Pm-3m ThRh3(111) on Pm-3m LaB6(111)
functional: r²SCAN+rVV10
work of separation: 4.27 J/m²
shortest distance across: 2.25 Å
contact potential: 0.05 eV

MoC (10-10) [P-6m2]/BaMgF$_4$ (010) [Cmc2$_1$] stack
functional: r²SCAN+rVV10
remark: this method failed a lab check: work of separation
work of separation: 0.42 J/m²

Cm AlGa3N4(010) [wurtzite (11-20)] on Cmcm BaPdS2(010)
functional: r²SCAN+rVV10
work of separation: 0.62 J/m²
shortest distance across: 2.49 Å
interface dipole: 1.54 eV

RbNdS$_2$ (10-14) [R-3m]/AlSb (110) [F-43m] stack
functional: r²SCAN+rVV10
work of separation: 0.52 J/m²
shortest distance across: 2.34 Å
interface dipole: -1.69 eV